Simulation summary

crystal & symmetry & theory & remark & energy of mixing from K2ScSbTe4 and K2ScSbS4 in the P2/m structure [meV/atom] \\
\hline
K2ScSbTe2S2 & P2/m & optB86b-vdW & doubtful: the cell and its end members may not have kept one structure & 93.34 \\